With LDA, we obtain for Y/P co-substituted anatase TiO2 with 1 Y and 1 P on the Ti sublattice per 8 f.u. (lowest arrangement found, stress-free, space group Cm, the ideal anatase cell's axes a ≤ b) (remark: the same calculation in PBEsol on the r2SCAN+rVV10 structure missed its lab check; the anatase cell is partly reconstructed) an ion-clamped dielectric constant in the a direction of 5.99, a b-axis optical permittivity of 5.96 and a high-frequency dielectric constant along c of 5.22.
Calculations on the surface step Al(C2H5)3Br* + TiBr3* → Al(C2H5)2Br* + Ti(C2H5)Br3* on the aluminum-terminated (110) face of Al3Ti with harmonic transition-state theory on r2SCAN+rVV10//rev-vdW-DF2 (remark: the same calculation in rev-vdW-DF2 missed its lab check on barriers; may include the slab's own magnetism; the program warned about an electronic state; the barrier may be too low, as DFT didn't follow the whole path; a reactant or product has no intact minimum) yield a log10 of the forward reaction rate per site in s⁻¹ at unit coverages and 200 °C of 5.8, a log10 of the forward reaction rate per site in s⁻¹ at unit coverages and 300 °C of 6.9 and a log10 of the forward reaction rate per site in s⁻¹ at unit coverages and 400 °C of 7.6.
Calculations on the gas-phase ion-pair formation e⁻ + GaMe2(OiPr) → GaMe(OiPr)⁺ + CH3⁻ + e⁻ with CCSD(T)//ωB97X-D3(BJ) (remark: not checked against measurements) yield a thermodynamic energy threshold E_thr at 0 K of 9.55 eV.
Calculations on a vacancy of O next to a vacancy of Zn in InGaZnO4 (space group P2/m) (with its cations ordered, in its lowest form at each charge) with r²SCAN (remark: not checked against measurements) yield a P_min (q = 0), lowest principal value of the elastic dipole tensor P_ij (P > 0 for expansion) of -3.9 eV, an intermediate eigenvalue of the elastic dipole tensor in charge state 0 (positive for lattice expansion) of 0.3 eV and a P_1 in the 0 charge state (elastic dipole principal values ordered P_1 ≥ P_2 ≥ P_3, positive for dilatation of the crystal) of 5.4 eV.
With binary-encounter-Bethe (BEB) theory on Hartree-Fock orbitals with an ωB97M-V threshold, we obtain for gaseous V(OH) (name: hydroxovanadium) (remark: not checked against measurements; Hartree-Fock's electronic state may differ from DFT's) a total cross section for ionization by electron impact at 8 eV of 0.321 Å², a total cross section for ionization by electron impact at 10 eV of 0.845 Å², a total cross section for ionization by electron impact at 12 eV of 1.27 Å², a total cross section for ionization by electron impact at 15 eV of 2.09 Å², a total cross section for ionization by electron impact at 20 eV of 3.28 Å² and a total cross section for ionization by electron impact at 30 eV of 4.70 Å².
With ωB97M-V//ωB97X-D3(BJ), we obtain for the gas-phase dissociation Mg(vinyl)Cl⁺ → MgCl⁺ + C2H3 (remark: not checked against measurements) a ΔE_diss(0 K) of 1.75 eV.
With scalar-relativistic Hartree-Fock, we obtain for the B + Pb system (two neutral atoms in free space) (lowest electronic state found, relative to the separate atoms) (remark: not checked against measurements) an interaction potential at an internuclear distance of 0.2 Å of 6523.0 eV, an interaction potential at an internuclear distance of 0.25 Å of 4062.1 eV, an interaction potential at an internuclear distance of 0.3 Å of 2683.3 eV, an interaction potential at an internuclear distance of 0.35 Å of 1828.1 eV, an interaction potential at an internuclear distance of 0.4 Å of 1286.0 eV and an interaction potential at an internuclear distance of 0.45 Å of 934.0 eV.
Calculations on the transition state for the gas-phase silylation reaction Ga(CH3)3 + SiH4 → Ga(SiH3)(CH3)2 + CH4 (singlet path) with ωB97X-D3(BJ) yield a forming H–C bond length of 1.54 Å and a Mayer bond index for the forming H-C bond of 0.32.
Calculations on the As + Br system (two neutral atoms in free space) (lowest electronic state found, relative to the separate atoms) with scalar-relativistic PBE0 (remark: not checked against measurements) yield an interaction potential at an internuclear distance of 1.2 Å of 57.88 eV, an interaction potential at an internuclear distance of 1.3 Å of 37.36 eV, an interaction potential at an internuclear distance of 1.4 Å of 23.43 eV, an interaction potential at an internuclear distance of 1.5 Å of 14.03 eV, an interaction potential at an internuclear distance of 1.6 Å of 7.727 eV and an interaction potential at an internuclear distance of 1.8 Å of 0.850 eV.
Calculations on Pt_i in GaN (in its lowest form at each charge) with HSE06 (remark: not checked against measurements) yield a relaxation volume for q = +1, E_F at the VBM of 23.1 Å³, a relaxation volume for q = +1, E_F at the CBM of 29.2 Å³, a dΔE_f/dε for (001) in-plane biaxial strain (positive in tension), q = +1, ε_F = 0 at the VBM of -466 meV/%, a minimum ∂E_form/∂ε over orientations, uniaxial tension along [100] with lateral relaxation, charge state +1, Fermi level at E_v of -184 meV/% and a maximum strain derivative of the defect formation energy over orientations, uniaxial tension along [100], charge state +1, Fermi level at the VBM of -115 meV/%.
With ωB97M-V//ωB97X-D3(BJ), we obtain for gaseous NbF2Cl (name: chlorodifluoroniobium) (remark: a ground state's spin is unsure) a Nb 4d AO contribution to the excess-electron MO (optimized anion) of 86 %, a F 2p AO contribution to the excess-electron MO (optimized anion) of 10 %, a contribution from outside the free atoms' occupied shells to the extra electron's orbital in the optimised anion of 4 % and an rms radius of the anion orbital holding the extra electron after geometry relaxation of 1.3 Å.
Calculations on the Y_Hf-H_i complex in monoclinic HfO2 (space group P21/c) (charge 0, C1 symmetry, local vibrational mode: the highest of 2, mainly a stretch of O-H) with PBEsol at r2SCAN's lattice yield a harmonic frequency of 3275 1/cm.
Calculations on Ga on P's site in zinc-blende InP (space group F-43m) (net spin 1 μB at charge -1 and 0 μB at charge -2) with HISS (remark: such barriers missed their lab check, and real ones can be far lower) yield an E_b,n (classical, CC diagram, q = -1 before capture) of 0.01 eV, a Marcus barrier for electron capture in charge state -1 of 0.02 eV and a Marcus hole-capture barrier, q = -2 of 0.79 eV.
Calculations on a surface Al atom (bonded to 6 Ru and 3 Al, and to F of the adsorbate; 0.1 Å above the adsorbate-free surface's top heavy atom) beside adsorbed atomic F on bare RuAl(110) (coverage 1.00 per nm²) with r2SCAN ΔSCF on r2SCAN+rVV10 geometries (remark: its lab check passed, but had no case like this) yield an Al 2p3/2 CLS relative to the substrate component of 0.70 eV, an initial-state contribution to the Al 2p3/2 core-level shift relative to the substrate peak of 0.66 eV and an Al 2p3/2 core-level shift from the substrate line (final-state part only) of 0.04 eV.
With r2SCAN ΔSCF, we obtain for an In atom (with a share of the trapped electrons; neighbours O at 2.09, 2.22, 2.23 and 2.31 Å; nearest metal In at 2.80 Å; 2.11 Å from the defect) at an O vacancy holding one H (charge -1; as H on metal; the missing O was bonded to 3 In; nearest metals In at 2.1 Å, In at 2.1 Å, In at 2.3 Å, In at 3.5 Å and Zn at 3.5 Å) in a-InZnO (In:Zn = 1:5) (remark: not checked against measurements; a learned potential made the glass; it may ionize in a larger cell; metals trap two of the electrons, and in HSE06 such forms are almost never as stable as charge +1; without the cell's charged background, about 0.2 eV higher per unit of positive charge) an In 3d core-level shift (CLS) from the mean In binding energy in the pristine film of -0.53 eV.
With ωB97M-V/SMD//B3LYP-D4 with no outer waters, we obtain for [Ge(C2H3O2)(OH)3(H2O)](aq) (trigonal bipyramidal, singlet, ligand bound by 1 carboxyl O; ligand, in any protonation state: acetate) a highest occupied molecular orbital (HOMO) energy of -10.573 eV, a LUMO level (possibly a diffuse orbital) of 0.555 eV, a continuum solvation free energy ΔG_solv of -95.8 kJ mol⁻¹ and a dipole moment of 4.89 D.
With r²SCAN, we obtain for N_O in amorphous In-Ga-Zn-O (In:Ga:Zn = 2:3:1) (charge -1, as a nitride ion, with N bonded to Ga at 1.88 Å, Zn at 1.90 Å, Zn at 1.92 Å, In at 2.10 Å) (remark: a learned potential made the glass) a highest local vibrational mode frequency of the defect (harmonic, frozen host) of 709 1/cm and a net charge on that N (Bader partitioning) of -1.55 e.
Calculations on an In atom (bonded to 5 O; to 6 O without the defect; 3.44 Å from the defect) at an O vacancy (charge +2; the missing O was bonded to 1 In, 1 Ga and 1 Zn; nearest metals Zn at 2.4 Å, Ga at 2.7 Å, In at 2.8 Å, Zn at 3.2 Å and Zn at 3.3 Å) in a-In–Ga–Zn–O with cation ratio In:Ga:Zn = 5:1:6 with HSE06 on r2SCAN geometries (remark: such values missed their lab check, which had only other elements; a learned potential made the glass; the sign means little, as η is near 1) yield a nuclear quadrupole interaction constant C_Q(¹¹⁵In) of -215 MHz.
Calculations on wurtzite-type GaN with strontium substituted on 8.33% and zirconium on 8.33% of the cation sites (stress-free, one quasi-random Ga40Sr4Zr4N48 cell) with r²SCAN (remark: not checked against measurements) yield a unit-cell dimension a of 3.288 Å and a lattice constant c of 5.272 Å.
Calculations on the etch step (*Ge)GeF3 + HF(g) → *GeH + GeF4(g) (HF breaking the last Ge-Ge back bond; once the site has reacted with 2 HF) on (111)-oriented germanium in which every top surface atom carries one H atom (1.25 nm² cell) with HSE06-D3(BJ)//r2SCAN+rVV10 with a ωB97M-V cluster correction (remark: not checked against measurements; may include the relief of strain in an etched pit; other bonds change too; the product probably lies well above its usual form) yield a relative energy of the separated products (separated reactants = 0) of 1.29 eV.
Calculations on the Cr–vacancy pair moving on the Ir sublattice in Ir (path: the lowest for long-range travel) with r²SCAN yield a migration energy ΔE_m of 2.51 eV.
Calculations on an O atom (bonded to 1 Ga and 2 Zn; to 2 Ga and 2 Zn without the defect; 3.03 Å from the defect) at interstitial H (charge -1; as H on metal; nearest metals Ga at 1.6 Å, Ga at 2.4 Å, Zn at 2.5 Å, Zn at 3.0 Å and In at 3.5 Å) in amorphous In-Ga-Zn oxide (In:Ga:Zn = 2:2:1) with r²SCAN (remark: not checked against measurements; a learned potential made the glass; usually not the lowest form at this charge; includes a lasting rearrangement of the glass; without the cell's charged background, about 0.2 eV higher per unit of positive charge; with the core hole its sign may differ) yield an initial-state O 1s core-level binding energy shift relative to the O average in the defect-free film of -0.63 eV and an initial-state ΔBE(O 1s) vs. the same atom without the defect of -0.06 eV.
Calculations on the gas-phase dissociative electron attachment e⁻ + AlH(NH2)2 → AlH(NH2) + NH2⁻ with PBE0-D3(BJ)//ωB97X-D3(BJ) (remark: not checked against measurements) yield a thermodynamic energy threshold E_thr at 0 K of 3.85 eV.
With r2SCAN+rVV10, we obtain for Ti grown pseudomorphically on Os(0001) a lattice mismatch strain with respect to the film's own hcp (0001) (positive for a film in tension) of -6.7 %.
Calculations on Ce-doped Pca21 HfO2, 12.5% of cation sites, with (010)-layered dopants occupying adjacent cation planes in sequence (stress-free, Hf28Ce4O64 cell, uniform polarization reversal with the polar and spacer layers swapping roles) with r2SCAN+rVV10 (remark: not checked against measurements) yield an energy difference between the reversed and initial states at fixed dopant positions of 0.0 meV per formula unit and a P_s along c (ΔP/2) of 48.2 μC/cm2.
Calculations on the reaction OH(surface) + HF(g) → F(surface) + H2O(g) on Si0.5Ge0.5(100), with OH on each dimer's Si and H on its Ge, on alternate sides of the row, after replacing 3.3 OH per nm² by F (1.23 nm² cell) with HSE06//r2SCAN+rVV10 (remark: r2SCAN+rVV10 missed its lab check on metals; one random arrangement of the alloy) yield a mean energy change of the reaction on going from zero to this coverage of -0.41 eV and a mean energy of reaction for raising the coverage from 2.4 per nm² to this value of -0.39 eV.
Calculations on the CH3CH(CH2)CH3 detachment step on Al–Co-terminated CoAl(110) (Al(CH3CH(CH2)CH3)2(acac)* → Al(CH3CH(CH2)CH3)(acac)* + CH3CH(CH2)CH3*) (acac: acetylacetonate) with optB88-vdW//rev-vdW-DF2 (remark: this method puts whole depositions too far uphill; the program warned about an electronic state) yield a ΔE_rxn (species adsorbed separately) of -0.55 eV.
With r2SCAN+rVV10, we obtain for wurtzite-type AlN with magnesium substituted on 16.7% and zirconium on 16.7% of the cation sites ((0001) film at -1% biaxial strain, one quasi-random Al32Mg8Zr8N48 cell) a mean Z*_⊥(N), perpendicular to c of -2.69 e and a mean c-axis Born effective charge of N of -2.85 e.
Calculations on the gas-phase reaction Ni(MeCp)2 + NH3 → Ni(MeCp)(NH2) + MeCpH with transition-state theory on r2SCAN-D4//PBE0-D3(BJ) (remark: not checked against measurements; the saddle lies below the separated products; the barrier from the reactants' complex may be much higher) yield a log10 of the pseudo-first-order rate coefficient (s⁻¹) at 200 °C under 100 Pa of the co-reactant of -11.4, a log10 of the pseudo-first-order rate coefficient (s⁻¹) at 300 °C under 100 Pa of the co-reactant of -9.0 and a log10 of the pseudo-first-order rate coefficient (s⁻¹) at 400 °C under 100 Pa of the co-reactant of -7.3.
Calculations on the SiF4 + AlCl3 → SiClF3 + AlCl2F ligand-exchange transition state in the gas phase (singlet path) with ωB97X-D3(BJ) yield a forming Al–F bond length of 1.81 Å and a Mayer bond index for the forming Al-F bond of 0.59.
With r2SCAN+rVV10, we obtain for the etch step *PtCl3 + *Cl → PtCl4(g) (the Pt is an adatom, and takes Cl from the terrace) on Pt(111) whose terrace holds 3.7 Cl atoms per nm² (1.07 nm² cell) (remark: not checked against measurements; its electronic state is in doubt; the open-shell product is less sure) a reaction energy to the separated products of 4.69 eV, a product desorption energy of 4.60 eV and a ΔE_des of the volatile product from its most stable adsorbed configuration located of 4.83 eV.
Calculations on nitrogen-doped diamond (Fd-3m, 1.56% of C sites substituted, 2.8×10²¹ cm⁻³) (periodic array of neutral dopants, at the undoped r2SCAN lattice, site symmetry 3m, no spin-orbit coupling) with r²SCAN (remark: not checked against measurements) yield an energy shift of the lowest minority-spin split CBM level relative to the undoped host of -0.395 eV, a minority-spin CB edge spectral weight in the lowest split component of 33 %, a shift due to doping of the second-lowest minority-spin level arising from the splitting of the conduction band minimum (CBM) of -0.088 eV, a spectral weight of the second-lowest-energy component of the split conduction band minimum in the minority-spin channel of 48 %, a shift on doping of the third-lowest level into which the conduction band edge splits (minority spin) of 0.530 eV and a spectral weight of the third-lowest level into which the conduction band edge splits (minority spin) of 13 %.